Computed values

HfZrO₄ (No. 65), Ba_Hf defect / DFT-r2SCAN (remark: this charge state isn't settled) / m_loc(Ba), q = +1, PAW-sphere projection 0.00 μB